Simulation summary

| compound | space group | method | result |
|---|---|---|---|
| La<sub>6</sub>Ge<sub>2</sub>Bi | Immm | r2SCAN | ρλ along the worst axis 48.4 ×10⁻¹⁶ Ω m²; spin polarization of the current 33 % |
| VRh | P4/mmm | r2SCAN | ρλ along the worst axis 5.72 ×10⁻¹⁶ Ω m² |
| Ti<sub>2</sub>PdZn<sub>5</sub> | I4/mmm | r2SCAN | ρλ along the worst axis 32.5 ×10⁻¹⁶ Ω m² |
| V<sub>2</sub>MoTe<sub>6</sub> | C2/m | r2SCAN+rVV10 | ρλ along the worst axis 518 ×10⁻¹⁶ Ω m² |
| Sc<sub>2</sub>NbPd<sub>9</sub> | P4/mmm | r2SCAN | ρλ along the worst axis 37.4 ×10⁻¹⁶ Ω m² |
| CuCr<sub>2</sub>S<sub>4</sub> (copper thiochromite) | Pnma | r2SCAN | ρλ along the worst axis 76.7 ×10⁻¹⁶ Ω m²; spin polarization of the current 87 % |
| InBi (indium bismuthide) | Immm | r2SCAN+rVV10 | ρλ along the worst axis 11.9 ×10⁻¹⁶ Ω m² |
| ScPd<sub>3</sub>Sn | Cmcm | r2SCAN | ρλ along the worst axis 26.9 ×10⁻¹⁶ Ω m² |
| Fe<sub>4</sub>Co<sub>3</sub> | R3m | r2SCAN | ρλ along the worst axis 11.0 ×10⁻¹⁶ Ω m²; spin polarization of the current 77 % |
| Pd<sub>2</sub>PtZn<sub>8</sub> | C2/m | r2SCAN | ρλ along the worst axis 13.7 ×10⁻¹⁶ Ω m² |
| LaRhIr<sub>2</sub>Ga<sub>4</sub> | R-3m | r2SCAN | ρλ along the worst axis 50.2 ×10⁻¹⁶ Ω m² |
| YPd<sub>2</sub>Ga<sub>2</sub> | I4/mmm | r2SCAN | ρλ along the worst axis 12.6 ×10⁻¹⁶ Ω m² |
| VFeCoNi | Pmmm | r2SCAN | ρλ along the worst axis 17.3 ×10⁻¹⁶ Ω m²; spin polarization of the current -51 % |
| NiRuIr<sub>2</sub> | P4/mmm | r2SCAN | ρλ along the worst axis 6.38 ×10⁻¹⁶ Ω m²; spin polarization of the current -3 % |
| Sc<sub>3</sub>CuAl<sub>3</sub> | Imm2 | r2SCAN | ρλ along the worst axis 31.7 ×10⁻¹⁶ Ω m²; spin polarization of the current 8 % |
| Y2Ni12P7 | P-3 | r2SCAN | ρλ along the worst axis 33.1 ×10⁻¹⁶ Ω m² |
| TiSnSe4 | P2/m | r2SCAN+rVV10 | ρλ along the worst axis 89.7 ×10⁻¹⁶ Ω m² |
| BaSrCuGe<sub>2</sub>Si | Fmmm | r2SCAN | ρλ along the worst axis 149 ×10⁻¹⁶ Ω m² |
| Mg<sub>3</sub>Pt | P6<sub>3</sub>cm | r2SCAN | ρλ along the worst axis 14.9 ×10⁻¹⁶ Ω m² |
| Ba<sub>5</sub>Cu<sub>2</sub>In | I4/mcm | r2SCAN | ρλ along the worst axis 51.2 ×10⁻¹⁶ Ω m² |
| YCuSn3 | Pbcm | r2SCAN | ρλ along the worst axis 28.5 ×10⁻¹⁶ Ω m² |
| Sc<sub>6</sub>P<sub>5</sub>Se | C2/m | r2SCAN | ρλ along the worst axis 30.7 ×10⁻¹⁶ Ω m² |
| CrRuIr<sub>2</sub> | P4/mmm | r2SCAN | ρλ along the worst axis 6.77 ×10⁻¹⁶ Ω m²; spin polarization of the current 27 % |
| YMg<sub>4</sub>Ru | Cmmm | r2SCAN | ρλ along the worst axis 29.8 ×10⁻¹⁶ Ω m² |